Crystal; Space group; Case; Method; Remark; Binding energy (positive if they attract) (S_O(+4) + Sc_Hf(-1) → S_O–Sc_Hf(+3)) [eV]; Binding energy (positive if they attract) (S_O(+2) + Sc_Hf(-1) → S_O–Sc_Hf(+1)) [eV]; Binding energy (positive if they attract) (S_O(0) + Sc_Hf(-1) → S_O–Sc_Hf(-1)) [eV]
monoclinic HfO2; P21/c; S on O's site next to Sc on Hf's site; r2SCAN; a level of S_O–Sc_Hf may be missing; 1.44; 0.97; 0.31